transition state in the aqueous cleavage of the Sc-O bond of Sc(OH)2(H2O)-OSc(OH)2(H2O) (a cluster model of Sc2O3) by OH⁻, 3 further explicit waters, etchant at 1 mol/L, hydrolysis; at this point: Sc-O breaks
functional: ωB97M-V/SMD//B3LYP-D4
Sc-O WBO (bond to leaving group): 0.07
IAO atomic charge at the Sc centre: 1.36 e
leaving-oxygen IAO charge: -0.90 e

intermediate for Sc-O bond breaking in Sc2O3 wet etching by aqueous F⁻ (cluster model ScF2(H2O)-OSc(OH)2(H2O)), 3 further explicit waters, etchant at 1 mol/L, a path on which the metal first binds the new group; at this point: with the bond whole and a new group other than water on the metal
functional: ωB97M-V/SMD//B3LYP-D4
Sc-O WBO (bond to leaving group): 0.39
IAO atomic charge at the Sc centre: 1.41 e
leaving-oxygen IAO charge: -0.87 e